First-principles data

At the a search for hops corrected in HSE06 (with a learned potential, which alone relaxed some or all structures) level, usovite (Ba2CaMgAl2F14) (remark: here with no correction for the supercell's size) shows a HSE06 hybrid-functional 3D percolation barrier for fluorine vacancy hopping of 0.842 eV.